First-principles data

With PBE+D3, we obtain for a neutral Te vacancy (next to 3 Sb) in BiSbTe3 in R3m (35-atom cell, from the pure elements) (remark: doubtful: it includes the strain energy of another functional's geometry) a ΔE$_{f}$ of 1.41 eV. With GGA-PBEsol, we obtain for a neutral vacant carbon site (Va$_{C}$) in Si$_{7}$C in P$\bar{4}$m2, tetragonal (32-atom cell, C-rich growth conditions) (remark: doubtful) a ΔE$_{f}$ of 0.44 eV.